[r²SCAN ΔSCF on r²SCAN+rVV10 geometries] clean Ta(110), Cl atom (bonded to 3 Ta of the surface) of reacted ClF3 (split into Cl (on Ta) and 3 × F (on Ta)), θ = 0.81 nm⁻² (remark: its lab check passed, but had no case like this; other products may be lower): Cl 2p3/2 binding energy (referenced to the Fermi level, calibrated to one measured line) = 199.67 eV
[HSE06 ΔSCF on r²SCAN+rVV10 geometries] hydroxylated α-Al2O3(0001), with 15.3 bridging OH per nm², Cl atom (in Cl5Mo; bonded to Mo; accepting an H bond from O; one of 5 alike) of reacted MoCl5 (turned into Cl5HMoO (with OH from the slab, with no bond to the surface)), coverage 0.73 per nm² (remark: its lab check passed, but had no case like this; other products may be lower): Cl 2p3/2 core-level binding energy (CLBE, from the surface's pre-adsorption vacuum level, aligned to one measured peak) = 202.62 eV
[PBEsol ΔSCF on r²SCAN+rVV10 geometries] hydroxylated (001) surface of monoclinic HfO2 with 7.6 bridging OH groups per nm², Cl atom (bonded to B; accepting an H bond from O; one of 2 alike) of intact adsorbed BCl3, θ = 0.95 nm⁻² (remark: its lab check passed, but had no case like this): Cl 2p3/2 core-level binding energy (CLBE, from the surface's pre-adsorption vacuum level, aligned to one measured peak) = 204.31 eV
[HSE06 ΔSCF on r²SCAN+rVV10 geometries] bare β-Ga2O3(010), Cl atom (in Cl4Ta; bonded to Ta) of reacted TaCl5 (split into Cl4Ta (on Ga and O) and Cl (on Ga)), coverage 0.73 per nm² (remark: its lab check passed, but had no case like this; the surface is metastable, as it has a lower form; other products may be lower): Cl 2p3/2 core-level binding energy (CLBE, from the surface's pre-adsorption vacuum level, aligned to one measured peak) = 204.48 eV
[HSE06 ΔSCF on r²SCAN+rVV10 geometries] fluorinated wurtzite ZnO(10-10) with 11.9 F per nm², Cl atom (bonded to 2 Zn of the surface) of reacted TaCl5 (split into Cl4Ta (on F, O and Zn) and Cl (on Zn)), θ = 0.75 nm⁻² (remark: its lab check passed, but had no case like this; the surface is metastable, as it has a lower form; other products may be lower): Cl 2p3/2 core-level binding energy (CLBE, from the surface's pre-adsorption vacuum level, aligned to one measured peak) = 205.59 eV
[PBEsol ΔSCF on r²SCAN+rVV10 geometries] (101) surface of α-cristobalite SiO2 bearing 2.4 trimethylsiloxy and 2.4 OH groups per square nanometer, Cl atom (bonded to Ga; one of 3 alike) of intact adsorbed GaCl3, θ = 0.61 nm⁻² (remark: its lab check passed, but had no case like this; one of several forms of this termination): Cl 2p3/2 core-level binding energy (CLBE, from the surface's pre-adsorption vacuum level, aligned to one measured peak) = 204.22 eV
[r²SCAN ΔSCF on r²SCAN+rVV10 geometries] bare β-Si3N4 (10-10) surface, Cl atom (bonded to Hf, and to Si of the surface; one of 2 alike) of intact adsorbed HfCl4, θ = 0.76 nm⁻² (remark: its lab check passed, but had no case like this; partly dissociated, with a bond stretched by over 18%; at best metastable, as a reacted form is lower): Cl 2p3/2 core-level binding energy (CLBE, from the surface's pre-adsorption vacuum level, aligned to one measured peak) = 206.21 eV
[r²SCAN ΔSCF on r²SCAN+rVV10 geometries] clean Co(0001), Cl atom (in AlCl2; bonded to Al) of the adsorbed product of the step AlCl3 → AlCl2* + Cl*, θ = 1.19 nm⁻² (remark: its lab check passed, but had no case like this; the product may have lower forms): Cl 2p3/2 binding energy (referenced to the Fermi level, calibrated to one measured line) = 198.97 eV
[HSE06 ΔSCF on r²SCAN+rVV10 geometries] AlN(10-10) fully covered with Al-OH and N-H groups (one OH per top Al, one H per top N), Cl atom (bonded to Ti; one of 4 alike) of intact adsorbed TiCl4, θ = 1.08 nm⁻² (remark: its lab check passed, but had no case like this; the surface is metastable, as it has a lower form): Cl 2p3/2 core-level binding energy (CLBE, from the surface's pre-adsorption vacuum level, aligned to one measured peak) = 203.04 eV
[PBEsol ΔSCF on r²SCAN+rVV10 geometries] clean Si-Co-Si trilayer-terminated CoSi2(111), Cl atom (in Cl3Nb; bonded to Nb, and to Si of the surface; one of 2 alike) of reacted NbCl5 (split into Cl3Nb (on Co and Si) and 2 × Cl (on Si)), θ = 0.91 nm⁻² (remark: its lab check passed, but had no case like this; other products may be lower): Cl 2p3/2 binding energy (referenced to the Fermi level, calibrated to one measured line) = 198.57 eV
[r²SCAN ΔSCF on r²SCAN+rVV10 geometries] clean Pd(111), Cl atom (in Cl4Mo; bonded to Mo, and to Pd of the surface; one of 4 alike) of the adsorbed product of the step MoCl5 → MoCl4* + Cl*, θ = 0.95 nm⁻² (remark: its lab check passed, but had no case like this; may be in another magnetic state; the product may have lower forms; may include a change of magnetic state): Cl 2p3/2 binding energy (referenced to the Fermi level, calibrated to one measured line) = 197.70 eV
[RPBE ΔSCF on r²SCAN+rVV10 geometries] bare Cu(111), Cl atom (in Cl3Mo; bonded to Mo, and to Cu of the surface; one of 2 alike) of the adsorbed product of the step MoCl4* → MoCl3* + Cl* (earlier: MoCl5 dissociates at its bond to Cl), coverage 1.14 per nm² (remark: its lab check passed, but had no case like this; the product may have lower forms): Cl 2p3/2 binding energy (referenced to the Fermi level, calibrated to one measured line) = 198.49 eV
[r²SCAN ΔSCF on r²SCAN+rVV10 geometries] Cl-terminated Si(111) (one Cl per top-layer Si atom), surface Cl atom (bonded to C of the adsorbate; 0.8 Å above the adsorbate-free surface's top heavy atom) beside reacted CF2 (turned into CClF2 (with Cl from the slab, on Si)), θ = 0.87 nm⁻² (remark: other products may be lower): Cl 2p3/2 core-level binding energy (CLBE, from the surface's pre-adsorption vacuum level, aligned to one measured peak) = 205.06 eV
[PBEsol ΔSCF on r²SCAN+rVV10 geometries] bare Ru(0001), Cl atom (bonded to P, and to Ru of the surface; one of 2 alike) of intact adsorbed PCl3, coverage 0.99 per nm² (remark: its lab check passed, but had no case like this; at best metastable, as a reacted form is lower): Cl 2p3/2 binding energy (referenced to the Fermi level, calibrated to one measured line) = 199.00 eV
[HSE06 ΔSCF on r²SCAN+rVV10 geometries] bare InAs (110) substrate, Cl atom (in Cl3Hf; bonded to Hf; Cl-Hf 2.29 Å) of the adsorbed product of the step HfCl4 → HfCl3* + Cl*, θ = 0.64 nm⁻² (remark: its lab check passed, but had no case like this; the product may have lower forms): Cl 2p3/2 core-level binding energy (CLBE, from the surface's pre-adsorption vacuum level, aligned to one measured peak) = 204.54 eV
[PBEsol ΔSCF on r²SCAN+rVV10 geometries] (2×2)-O_fcc/Ir(111) at θ_O = 0.25, Cl atom (bonded to Mo, and to Ir of the surface; Cl-Mo 2.54 Å, Cl-surface Ir 2.41 Å) of intact adsorbed MoOCl4, θ = 0.98 nm⁻² (remark: its lab check passed, but had no case like this; at best metastable, as a reacted form is lower): Cl 2p3/2 binding energy (referenced to the Fermi level, calibrated to one measured line) = 198.27 eV
[HSE06 ΔSCF on r²SCAN+rVV10 geometries] bare hexagonal La2O3(0001), Cl atom (in Cl4Si2; bonded to Si; one of 2 alike) of reacted Si2Cl6 (split into Cl4Si2 (on La and O) and 2 × Cl (on La)), coverage 0.83 per nm² (remark: its lab check passed, but had no case like this; other products may be lower; a little less sure, as it converged slowly): Cl 2p3/2 core-level binding energy (CLBE, from the surface's pre-adsorption vacuum level, aligned to one measured peak) = 204.24 eV
[PBEsol ΔSCF on r²SCAN+rVV10 geometries] bare TiN (100) substrate, Cl atom (bonded to Ge, and to Ti of the surface; one of 4 alike) of intact adsorbed GeCl4, θ = 0.86 nm⁻² (remark: its lab check passed, but had no case like this; partly dissociated, with a bond stretched by over 18%): Cl 2p3/2 binding energy (referenced to the Fermi level, calibrated to one measured line) = 198.81 eV
[RPBE ΔSCF on r²SCAN+rVV10 geometries] bare Au(111), Cl atom (in ClMoO2; bonded to Mo) of the adsorbed product of the step MoO2Cl2 → MoO2Cl* + Cl*, coverage 0.86 per nm² (remark: its lab check passed, but had no case like this; the real surface's full reconstruction is left out; the product may have lower forms): Cl 2p3/2 binding energy (referenced to the Fermi level, calibrated to one measured line) = 198.31 eV
[RPBE ΔSCF on r²SCAN+rVV10 geometries] clean, distorted cubic TaN(100) surface, Cl atom (in Cl2Ga; bonded to Ga, and to Ta of the surface; one of 2 alike) of reacted GaCl3 (split into Cl2Ga (on Ta) and Cl (on Ta)), θ = 0.65 nm⁻² (remark: its lab check passed, but had no case like this; the thin slab distorts; the surface is metastable, as it has a lower form; the slab is probably too thin, so it may be 0.4 eV off; other products may be lower): Cl 2p3/2 binding energy (referenced to the Fermi level, calibrated to one measured line) = 199.01 eV
[HSE06 ΔSCF on r²SCAN+rVV10 geometries] ZrO2(-111) (monoclinic, clean surface), Cl atom (bonded to 2 Zr of the surface) of reacted SOCl2 (split into ClOS (on O and Zr) and Cl (on Zr)), θ = 0.75 nm⁻² (remark: its lab check passed, but had no case like this; other products may be lower): Cl 2p3/2 core-level binding energy (CLBE, from the surface's pre-adsorption vacuum level, aligned to one measured peak) = 203.35 eV
[r²SCAN ΔSCF on r²SCAN+rVV10 geometries] hydroxylated MgO(111) surface with 13.1 bridging OH groups per nm², Cl atom (bonded to Mo; one of 2 alike) of intact adsorbed MoO2Cl2, θ = 1.09 nm⁻² (remark: its lab check passed, but had no case like this; a bond of the surface opens; less sure, as electrons probably drifted into a level that the hole pulls down): Cl 2p3/2 core-level binding energy (CLBE, from the surface's pre-adsorption vacuum level, aligned to one measured peak) = 201.74 eV
[r²SCAN ΔSCF on HSE06 geometries] a-SiO2/a-InGaZnO4 stack, added Cl atom (bonded to 1 Zn at 2.38 Å, 1 Ga at 2.39 Å and 1 In at 2.49 Å; 3.3 Å into the amorphous InGaZnO4 from the interface) at an O vacancy with added Cl (charge +1; 3.3 Å into the amorphous InGaZnO4 from the interface) in a stack (remark: atoms' shifts narrowly missed their lab check; one small model of the interface; includes a wider rearrangement of the stack): Cl 2p3/2 core level to amorphous InGaZnO4 VBM energy separation (calibrated to one measured peak) = 197.84 eV
[PBEsol ΔSCF on r²SCAN+rVV10 geometries] (100)-oriented Si0.5Ge0.5 in the 2×1 dimer reconstruction with one chemisorbed Cl at every dimer atom, surface Cl atom (bonded to Hf of the adsorbate; level with the adsorbate-free surface's top heavy atom) beside reacted Hf(NMe2)4 (turned into C8H24ClHfN4 (with Cl from the slab, on Si)), θ = 0.82 nm⁻² (remark: its lab check passed, but had no case like this; one random arrangement of the alloy; other products may be lower): Cl 2p3/2 core-level binding energy (CLBE, from the surface's pre-adsorption vacuum level, aligned to one measured peak) = 203.47 eV